We ran PBEsol ΔSCF on r²SCAN+rVV10 geometries on a surface Al atom (bonded to F, H and 4 O; 1.8 Å below the adsorbate-free surface's top heavy atom) beside intact adsorbed SiHMe3 on non-crystalline Al₂O₃ carrying 7.2 fluorine atoms per nm² of surface (adsorbed at an areal density of 0.90/nm²) (remark: its lab check passed, but had no case like this; one small patch, and a learned potential made the glass; the surface is metastable, as it has a lower form; its calibration, in a metal, may not carry over) and found that its Al 2p3/2 binding energy (referenced to the vacuum level of the adsorbate-free surface, calibrated to one measured line) is 81.32 eV.
We ran PBEsol ΔSCF on r²SCAN+rVV10 geometries on a surface Al atom (bonded to 6 Al, and to N of the adsorbate; 0.6 Å above the adsorbate-free surface's top heavy atom; one of 2 alike) beside intact adsorbed Sn(NMe2)4 on clean Al(111) (adsorbed at an areal density of 0.91/nm²) (remark: its lab check passed, but had no case like this; partly dissociated, with a bond stretched by over 18%; at best metastable, as a reacted form is lower) and found that its Al 2p3/2 binding energy (referenced to the Fermi level, calibrated to one measured line) is 72.81 eV and its ΔEB(Al 2p3/2) relative to the substrate line is 0.17 eV.